Computed values

We ran PBEsol at r2SCAN's lattice on the Ti_Si-C_i complex in 4H-carborundum (4H polytype, charge -1, Cs symmetry, local vibrational mode: the 2nd highest of 3, an asymmetric Si-C-Ti stretch) (remark: may lie within the host's longitudinal optical band) and found that its ω_harm is 976 cm-1.
We ran HSE06 on the La_Al-Y_Al complex in α-aluminum(III) oxide in No. 167 (charge +2, spin 1, about C1 symmetry, nucleus: O with 4 Al at 1.86 to 1.99 Å, 2.55 Å from the atom with the most spin) and found that its oxygen-17 hyperfine interaction tensor eigenvalue closest to zero is 0.59 MHz, its intermediate-magnitude principal value of the ¹⁷O hyperfine tensor is 0.71 MHz, its oxygen-17 hyperfine interaction tensor eigenvalue farthest from zero is -8.79 MHz and its core contribution to the ¹⁷O Fermi contact term is 2.51 MHz.
We ran r²SCAN on Zn diffusion along the (10-13)[1-210] symmetric tilt grain boundary in hcp Ru (remark: this method missed its lab check) and found that its Q along [1-210] (formation + migration) is 3.07 eV, its Q along [30-3-2] (formation + migration) is 4.84 eV, its change in diffusion activation energy from bulk to boundary (direction of lowest activation energy) is -1.64 eV and its segregation-corrected activation energy difference, Q_gb + E_seg − Q_bulk (easiest direction) is -2.29 eV.
We ran r2SCAN+rVV10 on a wurtzite ZnO(0001) capacitor with short-circuited Ni(111) electrodes (8-cation-layer monodomain film, abrupt interfaces, face-centered cubic nickel strained to match, polarization pointing from the first layer to the last) (remark: not checked against measurements) and found that its average Bader charge of the cations in cation plane 1 is 1.25 e, its average Bader charge of the cations in cation plane 2 is 1.26 e, its average Bader charge of the cations in cation plane 3 is 1.27 e, its average Bader charge of the cations in cation plane 4 is 1.27 e, its average Bader charge of the cations in cation plane 5 is 1.27 e and its average Bader charge of the cations in cation plane 6 is 1.27 e.
When an O atom (bonded to 1 Ga and 2 Zn; 3.21 Å from the defect) at interstitial H (charge +1; as a hydroxyl; nearest metals Ga at 2.4 Å, In at 2.6 Å, Zn at 2.7 Å, Ga at 2.9 Å and Zn at 3.4 Å) in amorphous InGaZnO4 of low density (5.24 g/cm³) is calculated with r²SCAN (remark: not checked against measurements; a learned potential made the glass; without the cell's charged background, about 0.2 eV higher per unit of positive charge; with the core hole its sign may differ), the initial-state oxygen 1s core-electron binding energy minus its mean value in the film without defects is 0.05 eV and the initial-state chemical shift of the O 1s XPS binding energy from the same atom's defect-free value is -0.02 eV.
When a Mn atom (in HMnS; bonded to S, and to 2 O of the surface) of the adsorbed product of the step O-Mn(EtCp)* + H2S → O-Mn(SH)* + EtCpH (earlier: Mn(EtCp)2 binds at O-H and loses EtCp as EtCpH) on low-cristobalite SiO2 (101) facet terminated by single silanols at 4.9/nm² (adsorbed at a surface density of 0.61 × 10¹⁴ per cm²) is calculated with r2SCAN on r2SCAN+rVV10 geometries (remark: the product may have lower forms; less sure, as electrons probably drifted into a level that the hole pulls down), the q_Bader(Mn) with the core hole (hole charge included) is 1.54 e, the on-site spin magnetic moment μ_s of Mn (XPS final state, with core hole) is 3.73 μB and the extra electrons in the adsorbate's Bader volumes with the core hole relative to the ground state (overestimate of charge transfer) is 0.42.
When a Zn atom (neighbours O at 1.85, 1.87 and 1.96 Å; nearest metal Zn at 2.94 Å; 2.37 Å from the defect) at an O vacancy (charge +2; the missing O was bonded to 4 Zn; nearest metals Zn at 1.9 Å, Zn at 2.2 Å, Zn at 2.4 Å, Zn at 2.7 Å and Zn at 2.9 Å) in amorphous In-Ga-Zn-O (In:Ga:Zn = 1:1:2) is calculated with HSE06 on r2SCAN geometries (remark: such values missed their lab check; a learned potential made the glass), the ⁶⁷Zn quadrupolar coupling constant C_Q is 52.5 MHz and the asymmetry parameter of the nuclear quadrupole interaction is 0.50.
When P21/c ZrO2 with N and F substituting for 3.12% and 3.12% of the anions respectively (unstrained Zr32O60N2F2 supercell) is calculated with LDA (remark: not checked against measurements), the relative energy (polar Pca2_1 phase = 0) is -46.4 meV per formula unit.
We ran r2SCAN+rVV10 on indium-doped tetragonal HfO2 (space group P42/nmc) with In on 6.25% of its cation sites and compensating vacancies on 1.56% of its O sites (Hf30In2O63 SQS supercell, one configuration, matched to the polar phase's (111) plane at 0% biaxial strain, own lowest-energy orientation) (remark: this method missed its lab check; the tetragonal cell is distorted, and is tetragonal only on average) and found that its energy above the polar Pca2_1 film is 50.4 meV per formula unit.
When W replacing Co at the coincident-site interface formed by Si-terminated CoSi2(111) and Ru(0001) (interfacial solute density of one atom per 0.86 nm², 7:13 surface cells in coincidence at 5.2°, ruthenium layer strained by 2% and 2%) is calculated with r²SCAN (remark: not checked against measurements; an idealized interface, with no sites tried inside the Ru), the segregation energy from its most stable form, off the lattice sites beside an empty Co site, in bulk CoSi2 (negative if bound) (most stable site) is -1.93 eV.
When Si3H8* + Br* → SiH3SiH2SiH2* + HBr* on ScSi(010) (axes c < a < b) with mixed Sc/Si termination is calculated with harmonic transition-state theory on rev-vdW-DF2 (remark: this method missed its lab check on barriers; an adsorbate has partly split; no saddle, and the path may rise further), the base-10 logarithm of the per-site reverse rate constant in s⁻¹ at 300 °C and unit coverages is 7.9.
When an ordered monolayer of the carboxylic acid C12H24O2 (R-COOH → RCOO* + ½ H2, R = undecyl) on bare Pt(111) surface is calculated with rev-vdW-DF2 (remark: this kind of calculation missed its lab check), the grafting density giving the lowest per-molecule energy (of 3.75, 4.28 and 5) is 3.75 molecules/nm².
We ran r2SCAN ΔSCF on the Ta_Zr-Y_Zr complex in baddeleyite (zirconium(IV) oxide) (charge 0, atom: O with 1 Ta at 1.91 Å, 1 Zr at 2.19 Å and 1 Y at 2.23 Å, 1.9 Å from the defect) (remark: such values missed their lab check) and found that its O 1s XPS chemical shift vs. the equivalent site in the defect-free crystal is 0.12 eV, its O 1s core-level shift with respect to the site-averaged pristine bulk value is -0.10 eV, its initial-state component of the oxygen 1s XPS chemical shift, referenced to the same crystallographic site in the defect-free host is 0.12 eV and its final-state contribution to the O 1s core-level shift relative to the same site in the perfect crystal is 0.00 eV.
We ran r2SCAN+rVV10 on rescaled PBEsol geometries on the germanium impurity atom on the (110) facet of molybdenum in No. 229 (unreconstructed vicinal (5 4 -1) surface, steps along [1-11], terrace width 11.5 Å, one Ge per 8.1 Å of step length, relative to Ge substituting for a surface-layer Mo atom at the terrace center) (remark: not checked against measurements) and found that its E_site (solute replacing Mo at the step edge) is -0.36 eV, its site energy E_site of an impurity substituting for an outermost-layer Mo atom at the bottom of the step is 1.07 eV, its relative energy of the step-bound adatom configuration (additional Mo atom taken at the bulk energy per atom) is -0.07 eV and its site energy of the solute adsorbed on the terrace, with a bulk reservoir for the extra molybdenum atom is 0.66 eV.
We ran detailed balance with unit sticking on r2SCAN+rVV10//rev-vdW-DF2 on C6H6 adsorbed on Mo/Si-terminated tetragonal MoSi2(110) (remark: the same calculation in rev-vdW-DF2 missed its lab check on binding energies) and found that its log10 k_des (s⁻¹) at 200 °C is 7.4, its log10 k_des (s⁻¹) at 300 °C is 8.7 and its log10 k_des (s⁻¹) at 400 °C is 9.6.
When a Hf_Y center in cubic yttrium sesquioxide in No. 206 (charge 0, spin 1/2, on the Y site with 6 O at a mean 2.28 Å, about C1 symmetry, nucleus: Y with 6 O at 2.27 to 2.36 Å, 3.82 Å from the atom with the most spin) is calculated with DD-PBE0 on HSE06 geometries (remark: hardly checked against measurements for such a metal; the orbital term is left out, and may be large; the isotropic part lacks core polarization), the isotropic HFCC of ⁸⁹Y is -28.8 MHz and the axial component b of the ⁸⁹Y hyperfine tensor (where A∥ = a + 2b) is -1.40 MHz.